Computed values

| Formula | Space group | Case | Theory | Remark | Result |
|---|---|---|---|---|---|
| an extra Mo atom in amorphous SiOₓ with x = 1.75 | - | Fermi level at mid-gap | HSE06 on r2SCAN geometries | not checked against measurements; the glass is a bond-switching model; no lower charge was tried | most stable charge state 0.00 e |
| gas-phase protolysis TiCpCl3 + HCl → TiCl4 + CpH | - | - | ωB97X-D3(BJ) | - | Ti-C distance (reacting bond in the first reactant) 2.32 Å; Ti-C Mayer bond order (reacting bond in the first reactant) 2.13; Hirshfeld charge on the Ti in the first reactant 0.35 e; H-Cl distance (reacting bond in the second reactant) 1.28 Å; H-Cl Mayer bond order (reacting bond in the second reactant) 0.99 |
| amorphous Al2O3 surface at a coverage of 7.2 OH per nm² | - | F atom (in F5W; bonded to W; accepting 2 H bonds from O; one of 4 alike) of the adsorbed product of the step O-H* + WF6 → O-WF5* + HF, θ = 0.90 nm⁻² | r2SCAN on r2SCAN+rVV10 geometries | one small patch, and a learned potential made the glass; the surface is metastable, as it has a lower form; the product may have lower forms | Bader charge of F (ground state) -0.67 e; Bader charge of F (with the core hole, counting its charge) 0.02 e; adsorbate's gain of Bader electrons with the core hole (which overstates the charge transfer) 0.15; range of the initial-state F 1s shifts over the like atoms (highest less lowest) 0.36 eV |
| amorphous gallium-zinc oxide (1:2 Ga:Zn) | - | Zn atom (with a share of the trapped electrons; neighbours O at 1.90, 1.99 and 2.29 Å; nearest metal Zn at 2.40 Å; 1.69 Å from the defect) at an O vacancy (charge 0; the missing O was bonded to 1 Ga and 3 Zn; nearest metals Zn at 1.7 Å, Zn at 1.8 Å, Zn at 1.9 Å, Ga at 3.0 Å and Zn at 3.2 Å) | r2SCAN ΔSCF | not checked against measurements; a learned potential made the glass; includes a lasting rearrangement of the glass | core-level Zn 2p binding-energy shift (relative to its element's mean in the defect-free film) -0.06 eV |
| Ge-O bond breaking by HF2⁻(aq) in GeO2 modeled as a Ge(OH)F2-OGe(OH)3 cluster | - | 3 additional explicit water molecules, 1 M etchant, associative mechanism | r2SCAN-D4/SMD//B3LYP-D4 | this method missed its lab check | Gibbs energy of the fourth transition state relative to the separated reactants (Ge-F forms and H transfer, 25 °C) -32.9 kJ/mol; Gibbs energy of the fourth intermediate relative to the separated reactants (adduct, 25 °C) -69.8 kJ/mol; Gibbs energy of the fifth transition state relative to the separated reactants (H transfer, 25 °C) -58.2 kJ/mol; Gibbs energy of the fifth intermediate relative to the separated reactants (adduct, 25 °C) -63.2 kJ/mol; Gibbs energy of the sixth transition state relative to the separated reactants (Ge-O breaks, 25 °C) -39.5 kJ/mol |
| rutile SnO2 | P42/mnm | Au on Sn's site, net spin 0 μB at charge +1 and 1 μB at charge 0 | r²SCAN | such values missed their lab check | relaxation energy (charge +1, from the geometry of charge 0) 0.98 eV; Huang Rhys factor (charge +1, from the geometry of charge 0) 17; effective phonon energy (charge +1, along the +1/0 configuration coordinate) 51 meV; relaxation energy (charge 0, from the geometry of charge +1) 1.00 eV; Huang Rhys factor (charge 0, from the geometry of charge +1) 20; effective phonon energy (charge 0, along the +1/0 configuration coordinate) 44 meV |
| clean Al(111) | - | C atom (in C11H10Co2O5; bonded to 2 C and 2 Co) of the adsorbed product of the step CCTBA → CO* + C11H10Co2O5* (CCTBA dissociates at its Co-C bond), θ = 0.91 nm⁻² | r2SCAN+rVV10 | the product may have lower forms | shortest bond length C-C 1.33 Å; longest bond length C-C 1.51 Å; shortest bond length C-Co 1.98 Å; longest bond length C-Co 2.04 Å; height above the adsorbate-free surface's top heavy atom 4.0 Å |
| diamond cubic Si | Fd-3m | complex formed by a substitutional Zn impurity and a substitutional Bi impurity (ZnSi–BiSi), charge 0, spin 1/2, about Cs symmetry, nucleus: Si with 4 Si at 2.36 Å, 3.75 Å from the atom with the most spin, mean of 2 alike | DD-PBE0 on HSE06 geometries | probably depends on the cell's size; the isotropic part lacks core polarization | isotropic ²⁹Si hyperfine coupling a -7.75 MHz; axial ²⁹Si hyperfine coupling b (A∥ = a + 2b) -3.93 MHz |
| clean Cu(111) | - | surface Cu atom (bonded to H and 9 Cu, and to C of the adsorbate; 0.4 Å above the adsorbate-free surface's top heavy atom) beside the adsorbed product of the step C5H5* → C5H4* + H* (earlier: Cp is adsorbed alone), θ = 1.14 nm⁻² | r2SCAN+rVV10 | the product may have lower forms | bond length Cu-H 1.75 Å; shortest bond length Cu-Cu 2.55 Å; longest bond length Cu-Cu 2.88 Å; bond length Cu-C (to the adsorbate) 2.00 Å |
| bare Co(0001) | - | ordered monolayer of the thiol C11H22S (R-SH → RS* + ½ H2, R = undec-10-enyl), 3.81 molecules per nm², 1 per cell | rev-vdW-DF2 | not checked against measurements; uncertain by about 0.2 μB | change in the ferromagnetic slab's spin moment on coating -0.6 μB per molecule |
| a free-standing (111) film of 6 cation layers cut from polar orthorhombic (Pca21) Hf0.5Zr0.5O2 | - | polar axis c, Hf and Zr in alternate planes, with 1 × (OH⁻ added on the positive face and H⁺ added on the negative face), doped with 2 Gd for Hf and 1 O vacancy per 45 Å² cell, dopants in the outermost cation layer at the polarization's positive face | r2SCAN+rVV10 | not checked against measurements; includes a lasting rearrangement of the host | solution energy (taking up bixbyite Gd2O3 and giving off monoclinic HfO2) -0.951 eV per Gd |
| hexafluoroacetylacetone (enol) adsorbed on bare Ta(110) | - | coverage 0.81 per nm², intact | r2SCAN+rVV10 | - | deformation energy of the surface 0.45 eV; deformation energy of the adsorbate 4.78 eV; interaction energy of the deformed adsorbate and surface -9.93 eV; nonlocal dispersion term of the adsorption energy -0.80 eV |
| uncoated TiN(100) substrate | - | ordered monolayer of the alcohol C10H5F17O (R-OH → RO* + ½ H2, R = 1H,1H,2H,2H-perfluorodecyl), packing density 3.74 molecules/nm², 2 per supercell | optB88-vdW on rev-vdW-DF2 geometries | not checked against measurements | reaction energy per molecule (from the uncoated surface and the gas, negative if favourable) -2.55 eV |
| amorphous gallium-zinc oxide (5:1 Ga:Zn) | - | O atom (neighbours Ga at 1.89 Å (which has 4 O), Ga at 1.91 Å (4 O), Ga at 1.91 Å (4 O)), defect-free, melt-quenched sample 4, broadened by 1 eV, energy scale aligned to the experimental peak of ZnO | r2SCAN with a full core hole | not checked against measurements; a learned potential made the glass | peak cross-section of the O K-edge absorption (1st of 3 peaks) 1.71 Mb; peak cross-section of the O K-edge absorption (2nd of 3 peaks) 1.11 Mb; peak cross-section of the O K-edge absorption (3rd of 3 peaks) 0.39 Mb |
| bare wurtzite ZnO(10-10) | - | N atom (in C9H17N2Zr; bonded to 2 C and Zr, and to Zn of the surface; one of 2 alike) of the adsorbed product of the step ZrCp(NMe2)3 → Zr(C5H5)(NMe2)2* + NMe2*, coverage 0.75 per nm² | PBEsol ΔSCF on r2SCAN+rVV10 geometries | not checked against measurements; the product may have lower forms | core-level N 1s binding-energy shift (relative to N bonded to 2 C and Zr in gaseous ZrCp(NMe2)3, a mean over 3 such atoms) 0.78 eV |
| amorphous indium gallium zinc oxide with an atomic ratio of In:Ga:Zn = 3:1:2 | - | Ga atom (bonded to 4 O; to 5 O without the defect; 2.00 Å from the defect) at an O vacancy (charge +2; the missing O was bonded to 1 In, 1 Ga and 1 Zn; nearest metals Zn at 1.8 Å, Ga at 2.0 Å, In at 2.6 Å, In at 3.3 Å and In at 3.4 Å) | r²SCAN | not checked against measurements; a learned potential made the glass; the structure isn't a minimum in HSE06; without the cell's charged background, about 0.2 eV higher per unit of positive charge; with the core hole its sign may differ | initial-state Ga 1s binding-energy shift (relative to its element's mean in the defect-free film) 0.32 eV; initial-state Ga 1s binding-energy shift (relative to the same atom without the defect) 0.24 eV |
| S adatom on the mixed Al/Ru-terminated RuAl(110) surface | - | S areal density 1.3 nm⁻², minimum-energy site | BEEF-vdW on rescaled rev-vdW-DF2 geometries | the same calculation in rev-vdW-DF2 missed its lab check on pure metals | adsorption energy (S taken from gaseous H2S minus H2, negative if exothermic) -2.00 eV |
| WSi2 | I4/mmm | vacancy-mediated migration of Be, substitutional on the Si site, paired with V_Si | RPBE on r2SCAN geometries | the same calculation in r2SCAN missed its lab check; may not be converged with the cell's size | activation energy of diffusion at a fixed vacancy concentration 0.99 eV |
| elementary step AlCl3* → AlCl2* + Cl* on the Al termination of Al3Ti(110) at 8.6 nm⁻² Br precoverage | - | surface cell area 1.4 nm² | r2SCAN+rVV10//rev-vdW-DF2 | the same calculation in rev-vdW-DF2 missed its lab check on clean surfaces' barriers; the layer has a lower arrangement that the search missed; the surface itself rearranges; the layer rearranges into a higher form than its reference, and a lower one may exist; may include a further rebuilding of the surface; only an estimate, as no saddle converged; it binds differently on the clean surface | energy of the transition state less that on the clean surface, both relative to the gas 2.32 eV |
| α-cristobalite SiO2(101) surface with 4.9 single silanol groups per nm² | - | band of the symmetric Hf-N stretch of N bonded to two C and Hf (mixed with the rock of CH3 bonded to N; symmetric N-C stretch of CH3 bonded to N; one mode per cell) at the reacting site after the step Zn-O-H* + Hf(NMe2)4 → Zn-O-Hf(NMe2)3* + HNMe2 (earlier: ZnMe2 binds at O-H and loses Me as CH4, then H2O replaces the grafted group's Me with OH, releasing CH4), cell area 1.6 nm² | rev-vdW-DF2 | the product may have lower forms | mean length of the stretching bonds 2.044 Å |
| wurtzite GaN | P63mc | Ca on Ga's site next to S on N's site, in its lowest form at each charge | DD-r2SCAN | not checked against measurements | relaxation volume (charge 0) 22.2 Å³; slope of the formation energy with tensile biaxial strain in the (001) plane (charge 0) -550 meV/%; slope of the formation energy with tensile strain under uniaxial stress along [100] (charge 0) -185 meV/% |
| intergranular diffusion of S along the Σ9 (221)[1-10] symmetric tilt boundary in fcc Rh | - | - | r²SCAN | this method missed its lab check; may depend on the cell's width | activation energy in the easiest direction minus the bulk's -1.42 eV; activation energy in the easiest direction minus the bulk's, plus the segregation energy -3.06 eV |
| AlAs(110) (clean surface) | - | reaction H2Se(g) → SeH* + H* (dissociative adsorption; SeH goes to the Al atom and H to the As atom) at two bonded surface atoms (bare Al and bare As), 1.36 nm² supercell | transition-state theory on HSE06-D3(BJ)//r2SCAN+rVV10 | r2SCAN+rVV10 missed its lab check on barriers | log10 of the rate of crossing the barrier in s⁻¹ (from the gas at 1 Torr, per free site, 700 °C) 4.6; log10 of the rate constant of crossing the barrier in s⁻¹ (from the adsorbed state, 400 °C) 7.5; log10 of the rate constant of crossing the barrier in s⁻¹ (from the adsorbed state, 550 °C) 8.6; log10 of the rate constant of crossing the barrier in s⁻¹ (from the adsorbed state, 700 °C) 9.3 |
| hydrogen interstitial defect in a-In-Ti-O, In/Ti = 5/1 | - | 155-atom cell, configuration 4 | r2SCAN + transition-state theory | a learned potential made the glass; the activation energy is too high, to judge by measurements on In-Ga-Zn oxides | activation energy of the defect's diffusivity (charge +1, 100 to 400 °C) 0.98 eV; log10 of the diffusivity's Arrhenius prefactor in cm²/s (charge +1, 100 to 400 °C) -1.9 |
| regular near-interface Ge-Ge bond in a nitrided-GeO2/Ge(001) stack | - | z = 1.1 Å into Ge, with z = 0 at interface 2 | HISS | one site in one model; a metastable level in HSE06; its rebonding leaves an atom further out short of a bond; the same calculation in HSE06 missed its lab check | transition level above valence band of Ge (+2/+1) 0.20 eV |
| free-standing (101)-oriented anatase TiO2 film (I41/amd, 6 cation layers thick) | - | 2×1 cell, bare, doped with 1 N for O and 1 F for O per 39 Å² cell, dopants in the middle layers | r2SCAN+rVV10 | not checked against measurements | mean number of cations bound to F 3; mean bond length of F 2.080 Å; mean Bader charge of F -0.78 e; mean number of cations bound to N 3; mean bond length of N 1.870 Å; mean Bader charge of N -1.32 e |
| aqueous cleavage of the Ge-Ge bond of GeH3-GeH3 (a cluster model of germanium) by HF2⁻ with NH4⁺ | - | alternative to the most favorable pathway found, direct with no intermediate adduct, 3 additional explicit H₂O, 1 M preformed etchant complex | r2SCAN-D4/SMD//B3LYP-D4 | this method missed its lab check; rough, as a constrained structure stands in for a saddle; ωB97M-V's barriers for Ge and SiGe are far above those from measured etch rates | Gibbs energy barrier at 25 °C (largest rise from the reactants or any minimum reached first) 148.2 kJ/mol |
| reaction Ti(CH3)2Cp2* → Ti(CH3)Cp2* + CH3* on Si/Ti-terminated C54-TiSi2(131) (axes a < b < c) | - | - | harmonic transition-state theory on optB88-vdW//rev-vdW-DF2 | the same calculation in rev-vdW-DF2 missed its lab check on barriers; an adsorbate's ring lies on the surface, and has nearly left its metal; the barrier may be too low, as DFT didn't follow the whole path | log10 of the backward rate constant in s⁻¹ (300 °C, per site at unit coverages) 1.7 |
| amorphous indium-gallium oxide (1:1 In:Ga) | - | O atom (neighbours Ga at 1.85 Å (which has 5 O), Ga at 2.02 Å (5 O), In at 2.19 Å (6 O), In at 2.31 Å (6 O)), defect-free, melt-quenched sample 8, broadened by 1 eV, energy scale aligned to the experimental peak of ZnO | r2SCAN with half a core hole | not checked against measurements; a learned potential made the glass | peak cross-section of the O K-edge absorption (1st of 2 peaks) 1.15 Mb; peak cross-section of the O K-edge absorption (2nd of 2 peaks) 1.06 Mb |
| zincblende GaAs | F-43m | Pt at an interstitial site (Pt_{i}), charge +1, spin 1/2, about C1 symmetry, nucleus: Ga with 4 As at 2.41 to 2.75 Å and 1 Pt at 2.49 Å, 2.75 Å from the atom with the most spin | HSE06 | the isotropic part lacks core polarization | principal ⁶⁹Ga hyperfine value (smallest in size) -25.4 MHz; principal ⁶⁹Ga hyperfine value (middle in size) -28.9 MHz; principal ⁶⁹Ga hyperfine value (largest in size) -38.4 MHz |
| beta-Ga2O3 | C2/m | complex formed by Ca incorporated on the Ga sublattice and Be incorporated on the Ga sublattice (CaGa–BeGa), charge -1, spin 1/2, on the Ga site with 4 O at a mean 1.84 Å and the Ga site with 6 O at a mean 2.00 Å, about C1 symmetry, nucleus: O with 1 Be at 1.73 Å, 1 Ga at 2.06 Å and 1 Ca at 2.33 Å, with the most spin | DD-PBE0 on HSE06 geometries | - | isotropic ¹⁷O hyperfine coupling a -48.6 MHz; axial ¹⁷O hyperfine coupling b (A∥ = a + 2b) -128 MHz; quadrupole coupling eQVzz/h of ¹⁷O -14.6 MHz; net spin on the atom (in its Voronoi cell) 0.864 electrons |
| substitutional P on the Si site near the Si(001) surface covered with Si2N2O | - | z = 3.5 Å into Si, with z = 0 at interface 1 | TASK | one site in one model; one charge is only metastable; includes a wider rearrangement of the stack; an unsure charge correction; the same calculation in HSE06 missed its lab check | transition level above valence band of Si (+1/0) 1.19 eV |